{"formula": "C on Te's site beside a vacancy of Te across the layer in free-standing monolayer 2H-MoTe2", "xc": "rev-vdW-DF2", "remark": "not checked against measurements", "formation energy when neutral (from graphite and solid Te) [eV]": 3.44}